First-principles data

Li2RaGeTe2Se2 (space group Fmm2) by HSE06 → energy of mixing ΔE_mix (reference states: Li2RaGeSe4 and Li2RaGeTe4, both in space group I-42m) 14.76 meV per atom